When Tb2InGe2 (P4/mbm) is calculated with r2SCAN meta-GGA (remark: 4f moments left out), the magnetic moment is 0.00 μB/atom.

We ran r2SCAN+rVV10 on RhZrSbSe5 (C2/m) and found that its mean atomic volume is 24.1 Å3/atom.

We ran r2SCAN meta-GGA on Ga2GeO5 (C2/m) and found that its E_f is -1.96 eV per atom.

When Sr3(AsO4)2 (R-3m) is calculated with r2SCAN meta-GGA, the density is 4.96 g/cm³, the energy relative to competing phases is -162 meV/atom and the atomization energy per atom is 5.12 eV per atom.